* Ba2NiCuSb2 (P-6m2): r2SCAN+rVV10 Drude plasma frequency 2.82 eV, root-mean-square Fermi velocity 3.92 ×10⁵ m/s, interconnect figure of merit ρλ 30.5 ×10⁻¹⁶ Ω m², minimum unscreened plasma frequency 0.23 eV, maximum plasma frequency 3.45 eV, resistivity scaling figure of merit ρλ for the best axis 20.5 ×10⁻¹⁶ Ω m²